dielectric-dependent r2SCAN hybrid on r2SCAN geometries run on Si (space group Fd-3m), S on Si's site at the 90° Shockley partial, Burgers vector 1/6⟨112⟩, line along ⟨110⟩, glide plane (111), core structure: glide set, with the double-period reconstruction, one defect per 15.4 Å of line (remark: the same calculation in r2SCAN missed its lab check) finished: binding energy to the dislocation (positive if they attract, Fermi level at mid-gap, charge 0 at the core and +1 in the bulk) = 1.32 eV
dielectric-dependent r2SCAN hybrid on r2SCAN geometries run on SiC (space group F-43m), B on C's site at the C core of the Lomer edge dislocation, Burgers vector 1/2⟨110⟩, line along ⟨110⟩, glide plane (001), core structure: 5/7 ring, one defect per 12.3 Å of line (remark: the same calculation in r2SCAN missed its lab check in Si; the crystal between the cell's cores is strongly sheared) finished: binding energy to the dislocation (positive if they attract, Fermi level at mid-gap, charge 0 at the core and -1 in the bulk) = 1.08 eV
HSE06 on r2SCAN geometries run on GaN (space group P63mc), B on Ga's site at the threading edge (a-type) dislocation, Burgers vector 1/3⟨11-20⟩, line along [0001], glide plane (1-100), core structure: 5/7 ring, one defect per 10.4 Å of line (remark: the same calculation in r2SCAN missed its lab check in Si) finished: binding energy to the dislocation (positive if they attract, Fermi level 1.6 eV above the valence band) = 2.78 eV, binding energy to the dislocation (positive if they attract, Fermi level 2.8 eV above the valence band) = 2.78 eV